Within HSE06 on r2SCAN+rVV10 geometries, Zn+Hf co-substituted rocksalt Al$_{0.67}$Sc$_{0.33}$N (cation-site fractions: 8.33% Zn, 8.33% Hf) (σ = 0, single SQS configuration, Al$_{24}$Sc$_{16}$Hf$_{4}$Zn$_{4}$N$_{48}$) (remark: the same calculation in r2SCAN+rVV10 missed its lab check) is found to have a ΔE vs. wurtzite (B4) of 67.6 meV per formula unit.
The reaction O-ZnMe* + H2O → O-Zn(OH)* + CH4 (co-reactant's ligand exchange; following O-H* + ZnMe2 → O-ZnMe* + CH4; the grafted Zn is bonded to one O and one OH of the surface) on hydroxylated rutile SnO$_{2}$ (110) surface with terminal and bridging OH densities of 4.7 and 4.7 nm⁻² respectively (surface supercell of 1.29 nm²) was studied in r2SCAN+rVV10 (remark: other bonds change too; sensitive to the slab's thickness), where its ΔE$_{ZPE}$ of the overall reaction, from separated reactants to separated products equals 0.12 eV.
the reaction Al(CH3CH(CH2)CH3)2(N(CH3)2)* → Al(CH3CH(CH2)CH3)(N(CH3)2)* + CH3CH(CH2)CH3* on Al-terminated D023-ZrAl3(110) was studied in RPBE//rev-vdW-DF2 (remark: this method puts whole depositions too far uphill), where its energy change of the surface reaction, each species adsorbed on its own equals -0.57 eV.
Within ωB97X-D3(BJ), the ligand redistribution SiF$_{4}$(g) + SiH$_{2}$I$_{2}$(g) → SiF$_{3}$I(g) + SiH$_{2}$FI(g) is found to have a length of the newly formed Si–I bond in the first product of 2.37 Å, a Mayer bond order of the new Si-I bond in the first product of 1.26, a Hirshfeld partial charge on the Si atom of the first product of 0.53 e, a Si-F bond length in the second product (bond formed by the reaction) of 1.60 Å, a MBO of the newly formed Si–F bond in product 2 of 1.11 and a Si Hirshfeld charge (product 2) of 0.39 e.
Within HSE06, a Ge substitutional on Mg (Ge$_\text{Mg}$) in periclase (magnesia) (total spin moment of 0 μB in the +2 charge state and 1 μB in the +1 charge state) (remark: one charge is never the lowest (negative U); such energies were too low in their lab check) is found to have a vertical optical transition energy for electron ionization at q = +1 of 4.09 eV and a classical (Franck-Condon) emission energy for radiative hole capture at charge +1 of 2.45 eV.
crystalline germanium (Fd-3m) with 6.8×10²⁰ cm⁻³ of selenium impurities occupying 1.56% of the lattice sites (periodic neutral impurities, r2SCAN lattice of the undoped host, spin-orbit coupling neglected, conduction band minimum taken at the L point) was studied in TASK on r2SCAN geometries (remark: not checked against measurements; its carriers are neither clearly free nor bound), where its doping-induced shift of the lowest level of the split conduction band edge equals -0.732 eV, its spectral weight carried by the lowest level arising from the conduction-band-edge splitting equals 13 %, its ΔE of the second-lowest split CBM level (doped minus undoped) equals -0.030 eV and its spectral weight of the second-lowest sublevel of the split CBM equals 74 %.
4H-SiC (P63mc) doped with 7.6×10²⁰ cm⁻³ Mg (1.56% of the C sublattice) (supercell with periodic neutral dopants, hexagonal site, 4 nearest-neighbour Si, lattice vectors of the undoped host (r2SCAN), site symmetry m, scalar-relativistic (no SOC)) was studied in r2SCAN (remark: not checked against measurements; another form is close in energy, and other methods may prefer it; other states lie between the host-like edges), where its calculated bandgap shift upon doping, measured between the host-like band edges equals 0.181 eV.
A recoiling Si atom in Si3N4 (β-Si3N4 structure, bonded to 4 N, 182-atom cell at 0 K, kicked about 3° off [0001], 31° from pointing at a bonded neighbour, on a line that passes 0.1 Å from the Si atom 2.9 Å ahead, one trajectory after a recoil of 106 eV) was studied in PBEsol on r2SCAN geometries (remark: not checked against measurements), where its trajectory's peak potential energy above that of the defect-free crystal equals 70.63 eV.
Within r2SCAN, an O atom (bonded to 1 Ga and 3 Zn; 3.15 Å from the defect) at interstitial H (charge -1; as H on metal; nearest metals Zn at 1.6 Å, Zn at 2.0 Å, Zn at 2.4 Å, Ga at 2.5 Å and Ga at 2.9 Å) in amorphous Ga-Zn oxide (Ga:Zn = 1:2) (remark: not checked against measurements; a learned potential made the glass; usually not the lowest form at this charge; includes a lasting rearrangement of the glass; without the cell's charged background, about 0.2 eV higher per unit of positive charge; with the core hole its sign may differ) is found to have an initial-state chemical shift of the O 1s binding energy from its mean in the defect-free film of 0.18 eV and an O 1s binding energy shift in the initial-state approximation, relative to the same atom without the defect of 0.42 eV.
the gas-phase ligand-exchange TS for SiHCl$_{2}$CH$_{3}$ + Al(CH$_{3}$)$_{3}$ → SiHCl(CH$_{3}$)$_{2}$ + Al(CH$_{3}$)$_{2}$Cl (along the singlet reaction coordinate) was studied in ωB97X-D3(BJ), where its absolute frequency of the imaginary mode equals 168 1/cm, its d(Si–Al) of the additional bond between the reactants equals 2.81 Å, its Mayer bond index of the additional Si–Al bond joining the two reactants equals 0.15 and its Hirshfeld charge of the first reactant fragment equals -0.06 e.
the reaction Rh(Me-amd)(CO)2* → Rh(CO)2* + Me-amd* on Rh(111) precovered with 10.2 Si per nm² (1.57 nm² cell, Me-amd: N,N'-dimethylacetamidinate) was studied in rev-vdW-DF2 (remark: the surface itself rearranges), where its rhodium-nitrogen distance in the activated complex (bond being broken) equals 2.57 Å, its TS imaginary mode frequency with a frozen slab (absolute value) equals 60 1/cm, its net adsorbate charge at the transition state from Bader analysis equals -1.07 e and its zero-point energy correction to the forward activation energy equals -0.01 eV.
an added Pd atom in a-Cu$_{50}$Ta$_{50}$ (initially placed in the largest voids and relaxed, averaged over sites) was studied in r2SCAN (remark: not checked against measurements; a learned potential made the glass), where its solution energy relative to bulk Pd equals -0.16 eV and its solution energy at the saddle point of the lowest-barrier hop, relative to bulk Pd equals 1.21 eV.
F at a vacancy trap on the Al sublattice of PtAl$_{2}$ (platinum dialuminide) (space group Fm-3m, no. 225) was studied in RPBE on rescaled r2SCAN geometries (remark: not checked against measurements; the lowest interstitial has a host atom off its site, which may take a high barrier to reach; in the undisturbed crystal it would dissolve less, bind to vacancies more strongly and perhaps move faster), where its log10 of the vacancy-to-host-atom ratio at which half of the fluorine is trapped at 100 °C equals -5.1, its log10 of the vacancy-to-host-atom ratio at which half of the fluorine is trapped at 400 °C equals -2.9 and its log10 of the vacancy-to-host-atom ratio at which half of the fluorine is trapped at 800 °C equals -1.9.
the reaction AlH2(CH3)* → AlH2* + CH3* on Al/Cu-terminated η2-CuAl(001) (axes b < c < a) was studied in harmonic transition-state theory on r2SCAN+rVV10//rev-vdW-DF2 (remark: the same calculation in rev-vdW-DF2 missed its lab check on barriers), where its log10 of the forward rate constant in s⁻¹ at 200 °C equals 3.8, its log10 of the forward rate constant in s⁻¹ at 300 °C equals 5.2, its log10 of the forward rate constant in s⁻¹ at 400 °C equals 6.2, its base-10 logarithm of the per-site reverse rate constant in s⁻¹ at 300 °C and unit coverages equals 7.2 and its log10 of the reaction probability per incident gas molecule at 300 °C equals 0.0.
Within DD-RSH-CAM, a Pd interstitial (Pd$_\text{i}$) in magnesium aluminum oxide spinel (remark: a lower state may be missing; the guest may have taken a host atom's site; less sure for a partly filled d or f shell; the host's gap may be too wide; this method missed its lab check) is found to have a trap level E$_{t}$ − E$_{v}$ (3+/4+) of 2.27 eV and a trap depth E$_{c}$ − E$_{t}$ (3+/4+) of 6.96 eV.
Within r2SCAN, Be on Ga's site next to interstitial F in wurtzite GaN (space group P63mc) (charge -1, Cs symmetry, local vibrational mode: the 4th highest of 7, in a phonon gap) (remark: its lab check passed, but had no case like this) is found to have a harm. freq. of 517 1/cm and a harmonic vibrational frequency with one ¹⁴N atom 1.81 Å from the defect's Be replaced by ¹⁵N of 515 1/cm.
A gain peak (mostly the symmetric N-H stretch of NH2 bonded to two Ir) in the infrared difference spectrum (after less before, reacting groups only, field normal to the surface, 20 cm-1 line width) of the step N2H4 → NH2* + NH2* (N2H4 dissociates at its N-N bond) on bare Ir(111) (1.0 nm² cell) was studied in r2SCAN+rVV10 (remark: not checked against measurements; the product may have lower forms), where its ΔI$_{IR}$ gained per cell (equal-height single line) equals 1.1 km/mol.
An O atom (bonded to 1 Ga and 2 Zn at 1.84 to 1.97 Å) in a-GaZnO (Ga:Zn = 2:1) (pristine structure from quench run 8) was studied in HSE06 on r2SCAN geometries (remark: such values missed their lab check; a learned potential made the glass), where its ¹⁷O quadrupolar coupling constant C_Q equals 3.70 MHz.
Within r2SCAN+rVV10, a C atom (in C8H19N2Ta; bonded to 2 H, N and C; C-N 1.46 Å, C-C 1.52 Å) of the adsorbed product of the step O-H* + O-Ta(NtBu)(NEt2)2* → (O)2Ta(NtBu)(NEt2)* + HNEt2 (earlier: Ta(NtBu)(NEt2)3 binds at O-H and loses NEt2 as HNEt2) on a-Ta$_{2}$O$_{5}$ with OH coverage of 4.7 nm⁻² (surface coverage 0.79 nm⁻²) (remark: one small patch, and a learned potential made the glass; the surface is metastable, as it has a lower form; the product may have lower forms) is found to have a d$_{min}$(C–H) of 1.09 Å, a maximum C–H bond length of 1.10 Å and a height z (z = 0 at the top heavy atom of the adsorbate-free surface) of 1.1 Å.
Within rev-vdW-DF2 on r2SCAN+rVV10 geometries, one NO molecule in glassy TiSi$_{2}$O$_{6}$ (at one cell's bottleneck, in a ring of 3 Ti, 4 Si and 7 O atoms, centred 1.97 Å from the nearest atom of the undisturbed glass, closest contact N to O 2.40 Å) (remark: not checked against measurements; a learned potential made the glass; the search can miss sites where the gas takes an electron or reacts) is found to have a bottleneck energy of the easiest permeation path through the glass, relative to the permeant in vacuum of 0.62 eV and a percolation barrier for diffusion through the glass, measured from the deepest site of 1.00 eV.
Within optB88-vdW//rev-vdW-DF2, the reaction HfCpCl* → HfCl* + (Cp)* on Hf/N-terminated HfN(100) (remark: this method puts whole depositions too far uphill) is found to have an energy change of the surface reaction, each species adsorbed on its own of 1.18 eV.
Within PBEsol, the band of the rock of CH3 bonded to Si (the highest in wavenumber of 3 such; one mode per cell) at the reacting site after the step O-H* + HfCl4 → O-HfCl3* + HCl on α-cristobalite SiO$_{2}$(101) surface with 2.4 trimethylsiloxy and 2.4 OH groups per nm² (simulation cell of 1.6 nm²) (remark: not checked against measurements; one of several forms of this termination; the product may have lower forms) is found to have an IR intensity per cell from the dynamic dipole normal to the surface of 9.3 km/mol.
Within r2SCAN on HSE06 geometries, an Al substitutional on Y (Al$_\text{Y}$) in cubic yttria (space group Ia-3, no. 206) (charge +2, spin 1, on the Y site with 6 O at a mean 2.28 Å, about C2 symmetry, nucleus: Y with 6 O at 2.22 to 2.43 Å, 2.24 Å from the atom with the most spin, mean of 2 alike) (remark: the isotropic part lacks core polarization) is found to have an isotropic HFCC of ⁸⁹Y of 4.38 MHz and an anisotropic ⁸⁹Y hyperfine parameter b (A∥ = a + 2b) of 0.09 MHz.
Within harmonic transition-state theory on optB88-vdW//rev-vdW-DF2, the reaction Ru(chd)(CO)3* → Ru(CO)3* + chd* on Ru(10-15) precovered with 5.9 O per nm² (1.69 nm² cell, chd: 1,3-cyclohexadiene) (remark: the same calculation in rev-vdW-DF2 missed its lab check on clean surfaces' barriers; the barrier may be far too high, as the path may not begin at the reactant's lowest pose; the layer rearranges into a higher form than its reference, and a lower one may exist; the search may have missed a lower arrangement of the layer; DFT didn't follow the whole path; may be too fast, as any rise to the separated fragments isn't counted) is found to have a log10(reaction probability per collision from the gas) at 300 °C, site blocking by the layer ignored of 0.0.